## rock salt silver(I) bromide in Fm$\bar{3}$m
BLYP results
a-axis lattice constant: 6.008 Å
observed: a = 5.774 Å (fcc)